* rocksaline MgMoN2: hybrid DFT (HSE06) computed band gap Eg 1.3 eV
* W2Pt (I4/mcm): DFT (r2SCAN) computed band gap Eg 0.0 eV
* orthorhombic Mg2ZnCdTi2O8 (Imm2): DFT (r2SCAN) computed band gap Eg 2.7 eV
* orthorhombic Ti3GaB (Cmcm): hybrid DFT (HSE06) computed band gap Eg 0.0 eV
* CrB-type ScSi, P = 7.5 GPa: hybrid DFT (HSE06) computed band gap Eg 0.0 eV [measured: ScSi (Cmcm) at ambient pressure: band gap 0 eV (metallic, no gap)]
* antiperovskite Sc3InN (Pm-3m), under uniaxial strain of -2% in the [111] direction: DFT (PBEsol) computed band gap Eg 0.0 eV
* tetragonal HfAgPtZn (I-4m2): hybrid DFT (HSE06) computed band gap Eg 0.0 eV
* KSrIrH6 (F-43m): DFT-LDA computed band gap Eg 3.1 eV
* HgZnSe2 (Cm): GW (G₀W₀@HSE06) computed band gap Eg 1.1 eV
* trigonal Ag2InGaO4 (P-3m1): hybrid DFT (HSE06) computed band gap Eg 1.8 eV
* monoclinic In2SiGeS6 (Cm): M06 computed band gap Eg 2.6 eV
* trigonal Ba3Bi2 (P-3m1): hybrid DFT (HSE06) computed band gap Eg 0.7 eV